DFT results

Q: What does HSE06 give for a Hf atom (bonded to 6 O at 2.04 to 2.29 Å; 2.2 Å from the defect's centre; 1.4 Å into the monoclinic HfO2 from the interface) at an O vacancy (charge +1; spin moment 1 μB; 1.5 Å into the monoclinic HfO2 from the interface) in a stack of monoclinic HfO2(001) on amorphous SiO2 (remark: one small model of the interface)?
A: The IAO atomic charge of hafnium in the electronic ground state is 1.46 e.

Q: What does LDA give for polar o-ZrO2 co-doped on the cation sublattice with Lu (6.25%) and Ta (6.25%) (stress-free, one quasi-random Zr28Lu2Ta2O64 cell)?
A: The mean strain-clamped static permittivity, electronic plus ionic is 24.5, the ε_a at fixed strain (static, long axis) is 21.4, the static dielectric constant along b at fixed strain is 27.0 and the low-frequency dielectric constant along [001], the polar axis, at constant strain is 25.3.

Q: What does rev-vdW-DF2 give for Ga_Ge point defect in unsupported puckered 2D GeSe (remark: a lower bound, as the guest's own compounds aren't counted; not checked against measurements)?
A: The formation energy of the neutral defect (Ge-rich, Ga from solid Ga) is 0.10 eV and the formation energy of the neutral defect (Se-rich, Ga from solid Ga) is -0.20 eV.

Task: estimate the HSE06 result for the H interstitial near the interface between HfO2/SiO2 and Si0.75Ge0.25(001) strained to Si (0.6 Å into the amorphous SiO2 from interface 4, the lower (001) face of Si0.75Ge0.25 against SiO2, bonded to 2 Si at charge +1, bonded to 1 Si at charge -1) (remark: one site in one model; a lower state of another sort isn't counted; its depth differs with its charge; this method missed its lab check; includes rebonding).
Answer: vertical transition level relative to the valence band maximum of Si0.75Ge0.25, q = 0 → -1 0.94 eV, lattice relaxation energy following the vertical 0 → -1 transition 0.15 eV and mass-weighted structural difference between the equilibrium geometries in charge states 0 and -1 6.0 amu^½ Å

Task: estimate the RPBE result for Co at a substitutional site (Co_Ag) in Ag in No. 225.
Answer: local magnetic moment of the Co defect atom, positive when parallel to the cell's total moment 1.96 Bohr magnetons

Q: What does HSE06 on r2SCAN geometries give for an O atom (bonded to 2 In and 1 Ga; 3.81 Å from the defect) at an O vacancy (charge +2; the missing O was bonded to 2 In and 2 Ga; nearest metals In at 2.2 Å, Ga at 2.4 Å, In at 2.5 Å, Ga at 2.6 Å and Ga at 3.4 Å) in indium gallium oxide (amorphous, 3 In per 1 Ga) (remark: such values missed their lab check; a learned potential made the glass; includes a lasting rearrangement of the glass)?
A: The ¹⁷O quadrupole coupling constant (C_Q) is 4.74 MHz.

Q: What does ωB97M-V//ωB97X-D3(BJ) give for gaseous i-C3F7 (name: heptafluoroisopropyl radical) (remark: not checked against measurements)?
A: The IP_vert is 10.76 eV, the EA_v is 1.60 eV and the vertical detachment energy of the anion is 3.39 eV.

Task: estimate the HSE06 result for CH2 substituting for Se in freestanding monolayer 2H-WSe2 (remark: a lower bound, as the guest's own compounds aren't counted; not checked against measurements).
Answer: formation energy of the neutral defect under W-rich conditions, with C from graphite and H from H2 gas 0.86 eV and formation energy of the neutral defect under Se-rich conditions, with C from graphite and H from H2 gas 1.83 eV

Q: What does CCSD(T)//ωB97X-D3(BJ) give for the gas-phase protolysis SiHCl3 + (CH3)2NNH2 → SiCl3NHN(CH3)2 + H2 (remark: the same calculation in ωB97M-V missed its lab check on activation energies)?
A: The enthalpic barrier at 298 K from infinitely separated reactants along the singlet reaction path is 154.2 kJ/mol.

Task: estimate the r2SCAN result for charge-compensated Y/Ti co-doped polar orthorhombic ZrO2 (Pca2_1) with Y on 6.25% and Ti on 3.12% of cation sites and vacancies on 1.56% of O sites (stress-free, one quasi-random Zr29Y2TiO63 cell, single domain, axis 1 the long one and 3 along the polarization as counted from fluorite) (remark: not checked against measurements; uncertain, as one strain is very soft).
Answer: piezoelectric strain coefficient d31 -6.4 pm/V, piezoelectric strain coefficient d32 -3.2 pm/V, piezoelectric strain coefficient d15 -4.6 pm/V and piezoelectric strain coefficient d24 9.5 pm/V

Task: estimate the LAK on r2SCAN geometries result for a Zn atom (bonded to 4 O at 1.92 to 2.02 Å) in indium zinc oxide (amorphous, 1 In per 5 Zn) (defect-free, quenched sample 2) (remark: such values missed their lab check; a learned potential made the glass).
Answer: nuclear quadrupole coupling constant C_Q of ⁶⁷Zn 14.7 MHz

Q: What does transition-state theory on r2SCAN+rVV10 give for the reaction Si2H5* + H* → SiH2* + SiH4(g) (elimination from an adsorbed fragment; the group's SiH3 leaves with the other site's H, and its Si atom bonds to that site) at two bonded surface atoms (Ge-Si2H5 and Ge-H) on otherwise H-covered Si(110) (1.25 nm² cell) (remark: not checked against measurements; a lower path may exist)?
A: The log₁₀(k/s⁻¹) for barrier crossing at 400 °C is -5.7, the log₁₀(k/s⁻¹) for barrier crossing at 600 °C is -1.2, the log₁₀(k/s⁻¹) for barrier crossing at 800 °C is 1.7 and the log₁₀(k/s⁻¹) for barrier crossing at 1000 °C is 3.7.